Computed values

Q: What does SevenNet-0 (machine-learned potential) give for NiAgCuAl (#216)?
A: The lowest optical-branch frequency at the BZ center (negative for an imaginary mode) is 133.9 1/cm.

Task: estimate the GGA-PBE result for ordered Ga<sub>1.5</sub>Al<sub>0.5</sub>O<sub>3</sub> (#146) (under biaxial strain of +3% in the (0001) plane).
Answer: average volume per atom 10.2 Å³ per atom